Q: What does HSE06 hybrid DFT give for Mn on Ti's site in tetragonal SrTiO3 (I4/mcm) (charge 0, spin 3/2, about C1 symmetry, nucleus: Mn with 6 O at 1.86 to 1.96 Å, part of the defect and with the most spin) (remark: transition-metal guests' couplings missed their lab check; some of the distortion may be the host's own; its structure isn't quite that of the measured centre; the orbital term is left out, and may be large)?
A: The manganese-55 hyperfine tensor eigenvalue closest to zero is -125 MHz, the intermediate-magnitude principal value of the ⁵⁵Mn hyperfine tensor is -127 MHz, the ⁵⁵Mn principal hyperfine coupling constant (largest in magnitude) is -128 MHz and the ⁵⁵Mn A_iso (core-polarisation contribution) is -248 MHz.

Q: What does HSE06 hybrid DFT give for the Mn-Li pair (Mn(Ga)–Li(Ga)) in wurtzite GaN (charge +1, spin 1/2, about Cs symmetry, nucleus: Mn with 4 N at 1.72 to 1.83 Å, part of the defect and with the most spin) (remark: transition-metal guests' couplings missed their lab check; the ground state is unsure; may not be the lowest state of this charge; may be spin-contaminated; the orbital term is left out, and may be large)?
A: The manganese-55 hyperfine tensor eigenvalue closest to zero is -70.2 MHz, the intermediate-magnitude principal value of the ⁵⁵Mn hyperfine tensor is -149 MHz, the ⁵⁵Mn principal hyperfine coupling constant (largest in magnitude) is -231 MHz and the ⁵⁵Mn A_iso (core-polarisation contribution) is -536 MHz.